Simulation summary

compound  space group  case  method  remark  result
amorphous oxide with a metal composition of In:Ga:Zn = 2:1:1  -  Zn atom (bonded to 5 O; 3.18 Å from the defect) at interstitial H (charge -1; as a hydroxyl; nearest metals In at 2.6 Å, In at 2.7 Å, Zn at 2.8 Å, Ga at 2.8 Å and Zn at 3.2 Å)  LAK on r2SCAN geometries  such values missed their lab check; a learned potential made the glass; it may ionize in a larger cell; metals trap two of the electrons, and in HSE06 such forms are almost never as stable as charge +1  C_Q(⁶⁷Zn) -20.1 MHz
R-type MoSe$_{2}$ homobilayer switching from AbA BcB to AbA CaC stacking by interlayer sliding  -  at -4% biaxial strain, sites lettered from the bottom, anions in capitals  optB86b-vdW  not checked against measurements  fixed lattice constant (a = (1 + ε)a$_{monolayer}$ at the applied strain ε) 3.159 Å; change in the electrostatic potential step (top vacuum minus bottom vacuum) 71.8 mV; half the magnitude of the change in 2D out-of-plane polarization on switching 0.318 pC/m; second-order 2D elastic constant C$_{11}$ of a single sheet 158.5 N/m; second-order 2D elastic constant C$_{12}$ of a single sheet 31.7 N/m
bare Ru(0001)  -  tetrakis(dimethylamido)hafnium adsorbed on a full inhibitor layer of methanesulfonic acid (bound by MeSO3H → CH3SO3* + ½ H2; 5.7 per nm²), 1.57 nm² cell  rev-vdW-DF2//r2SCAN+rVV10  not checked against measurements  adsorption energy of the intact molecule, negative when bound -0.58 eV
Ir  Fm-3m  free-standing 0.43 nm diameter [100] nanowire, 4 atoms per repeat  RPBE on rescaled r2SCAN geometries  -  max. site magnetic moment 1.01 Bohr magnetons; sum of local magnetic moments per 4-atom cell 4.04 Bohr magnetons
α-Al$_{2}$O$_{3}$ (0001), clean surface  -  etch step (*Cl)2(*O)3AlCl → the surface without it + AlCl3(g) (AlCl3 leaving; once the site has reacted with 3 HCl), 1.37 nm² cell  RPBE//r2SCAN+rVV10  not checked against measurements; the products lie above the transition state; the saddle covers only part of the step  kinetic barrier 2.29 eV; largest cumulative energy rise from any state to a later one on the reaction and desorption pathway 4.36 eV
Pt$_{2}$Si (diplatinum silicide)  I4/mmm, #139  Si-site vacancy (V$_{Si}$)  r2SCAN  not checked against measurements; a lower path may exist  migration volume in the basal plane 8.4 Å³; harmonic TST attempt frequency (Vineyard) for basal-plane hops 9.2 THz; unstable-mode frequency (magnitude) at the saddle point for a jump in the ab plane 4.9 THz
gas-phase EI fragmentation pathway CCl$_{2}$I + e⁻ → CClI + Cl⁺ + 2e⁻  -  -  CCSD(T)//ωB97X-D3(BJ)  not checked against measurements  thermochemical onset at 0 K 15.80 eV
hydroxyl-covered monoclinic HfO$_{2}$(-111) with OH densities of 2.3 nm⁻² (terminal) and 2.3 nm⁻² (bridging)  -  surface O atom (bonded to Hf, and to Hf of the adsorbate; accepting an H bond from O; level with the adsorbate-free surface's top heavy atom) beside the adsorbed product of the step O-Hf(C5H5)(NMe2)2* + H2O → O-Hf(C5H5)(NMe2)(OH)* + HNMe2 (earlier: HfCp(NMe2)3 binds at O-H and loses NMe2 as HNMe2), coverage 0.76 per nm²  r2SCAN on r2SCAN+rVV10 geometries  the product may have lower forms  ground-state q$_{Bader}$(O) -1.24 e; net Bader charge of the core-ionized oxygen atom, core-hole charge included -0.76 e